Within r²SCAN+rVV10, a neutral Ti vacancy (site 1 of 2) in Ti3CrPt12 (space group P4/mmm, no. 123) (32-atom cell) is found to have a D(E) averaged from about 0.4 eV below to about 0.4 eV above E_F of 0.692 states/eV per atom, a degree of spin polarisation around E_F of 23.40 %, a total spin magnetic moment of the cell of 6.607 μB and a largest local spin magnetic moment μ_spin of 3.451 μB.
Within DFT (PBEsol), a neutral Ni vacancy (site 3 of 5) in NbCrNi14 (space group P4/mmm) (32-atom cell, from the pure elements) is found to have an energy of formation of 1.95 eV.
The (010) surface of MgHgS2 (space group Pna21) (4.1 Å film) was studied in AM05 (remark: doubtful: it includes the strain energy of another functional's geometry), where its surface energy γ equals 0.34 J/m².
Within DFT (r2SCAN), Hf2TiSi2 (space group C2/m, no. 12) is found to have an average distance between Si and its 9 nearest neighbours of 2.713 angstrom.
A substitutional Si impurity at the Mo site in BaMoO4 (space group C2/c, no. 15) (1 in 4) was studied in DFT (PBEsol), where its substitution energy equals 2.84 eV.
Within DFT (r2SCAN), Pd6BBi2 (space group Fm-3m, no. 225) (remark: doubtful) is found to have a D(E) averaged from about 0.2 eV below to about 0.2 eV above E_F of 0.443 states/eV per atom.
Within r²SCAN+SOC, a (10-10)-oriented Sc3Rh4Cu surface (space group R-3m, no. 166) (6.4 Å film) (remark: doubtful: it includes the strain energy of another functional's geometry) is found to have a surface energy γ of 2.03 J/m².
Within hybrid DFT (HSE06), a substitutional Sb impurity at the Si site in HfSiC2 (space group P-4m2, no. 115) (1 in 8) is found to have a substitution energy of 2.20 eV.